gaseous Co(Me-amd)(CH3), Me-amd: N,N'-dimethylacetamidinate by ωB97X-D3(BJ) => dipole moment 3.55 D
gaseous Pt(CH3)(cod)F, cod: 1,5-cyclooctadiene by ωB97X-D3(BJ) => dipole moment 5.91 D
gaseous RhH(Me-amd)(SH)(CO), Me-amd: N,N'-dimethylacetamidinate by ωB97X-D3(BJ) => dipole moment 4.71 D
gaseous Zn(C11H11N2)2 (C11H11N2 has SMILES Cc1cc(C)c(-c2ccccn2)[n-]1), from the crystal with space group P-1, 4 formula units per primitive cell by rev-vdW-DF2 => dipole moment 2.84 D, mean Zn-N bond length 1.999 Å
gaseous W(OH)Br4 by ωB97X-D3(BJ) => dipole moment 1.59 D
gaseous CH3CH2NCH2 by PBE0-D3(BJ) => dipole moment 1.45 D, HOMO energy -7.34 eV, computed HOMO-LUMO gap 6.88 eV, zero-point energy 254.6 kJ/mol, standard entropy at 298 K 297 J/(mol K)
gaseous W(SiHBrCl)Br4 by ωB97X-D3(BJ) => dipole moment 1.50 D
gaseous MoO(OOH)F3 by ωB97X-D3(BJ) => dipole moment 2.25 D
gaseous Si(GeH3)(NMe2)3, name: tris(dimethylamino)(germyl)silane by ωB97M-V without VV10//ωB97X-D3(BJ) => dipole moment 2.08 D
gaseous WClI4 by ωB97X-D3(BJ) => dipole moment 0.92 D
gaseous AlH(CH3S)(CH3) by ωB97X-D3(BJ) => dipole moment 1.02 D
gaseous TaH3(CH3O)2 by ωB97X-D3(BJ) => dipole moment 4.56 D